Crystal	Space group	Theory	Result
Ce2PbAt2	P-3m1	r2SCAN+rVV10 shifted to the HSE06 gap	calculated onset above band gap 0.11 eV; onset of direct absorption at 10 per μm 0.74 eV; direct absorption at 589 nm 22 per μm; efficiency of an ideal solar cell 0.5 μm thick by direct absorption 13.2 %
AsCrS3	Pnma	r2SCAN+rVV10 shifted to the HSE06 gap	calculated onset above band gap 0.21 eV; onset of direct absorption at 10 per μm 2.55 eV; direct absorption at 589 nm 3.2 per μm; efficiency of an ideal solar cell 0.5 μm thick by direct absorption 22.4 %
AgO3Se	P-1	r2SCAN+rVV10 shifted to the HSE06 gap	calculated onset above band gap 0.19 eV; onset of direct absorption at 10 per μm 2.02 eV; efficiency of an ideal solar cell 0.5 μm thick by direct absorption 19.9 %
LaPS	Pnma	r2SCAN shifted to the HSE06 gap	calculated onset above band gap 0.75 eV; onset of direct absorption at 10 per μm 2.62 eV; direct absorption at 589 nm 5.2 per μm; efficiency of an ideal solar cell 0.5 μm thick by direct absorption 11.9 %
HgMg2Se5Zn2	I-4m2	r2SCAN+rVV10 shifted to the HSE06 gap	calculated onset above band gap 0.04 eV; onset of direct absorption at 10 per μm 2.88 eV; direct absorption at 589 nm 2.4 per μm; efficiency of an ideal solar cell 0.5 μm thick by direct absorption 22.7 %
schneiderhöhnite (As5Fe4O13)	-	r2SCAN+U shifted to the HSE06 gap	calculated onset above band gap 0.04 eV; onset of direct absorption at 10 per μm 3.37 eV; direct absorption at 589 nm 0.62 per μm; efficiency of an ideal solar cell 0.5 μm thick by direct absorption 16.7 %
K3P	P63/mmc	r2SCAN+rVV10 shifted to the HSE06 gap	calculated onset above band gap 0.14 eV; onset of direct absorption at 10 per μm 1.93 eV; direct absorption at 589 nm 12 per μm; efficiency of an ideal solar cell 0.5 μm thick by direct absorption 25.9 %
NiO2	P63mc	r2SCAN+U+rVV10 shifted to the HSE06 gap	calculated onset above band gap 0.26 eV; onset of direct absorption at 10 per μm 3.13 eV; direct absorption at 589 nm 0.00 per μm; efficiency of an ideal solar cell 0.5 μm thick by direct absorption 6.4 %